Simulation summary

[ωB97M-V//r2SCAN+rVV10] α-cristobalite SiO2(101) with 4.9 single silanols per nm², etch step (*O)3SiH + H2O(g) → (*O)2SiH(OH) + *OH (H2O breaking the Si-O back bond), 1.63 nm² cell (remark: not checked against measurements): adsorption energy before reaction (negative if bound) = -0.62 eV, energy of reaction, separated reactants to product = 0.42 eV, energy of reaction at the most stable site found, referenced to the separated reactants = -0.14 eV
[rev-vdW-DF2//r2SCAN+rVV10] H-covered Si(110), reaction Ge2H6(g) + H* → GeH3* + GeH4(g) (exchange with a surface group; the molecule's Ge atom gives one of its own H atoms to the leaving group, and takes the surface's) at a surface Si atom, 1.25 nm² cell (remark: not checked against measurements): adsorption energy before reaction (negative if bound) = -0.24 eV, overall reaction energy, from separated reactants to separated products = -0.07 eV, energy change from separated reactants to products still adsorbed on the surface = -0.24 eV, energy needed to release the adsorbed product into the gas phase = 0.17 eV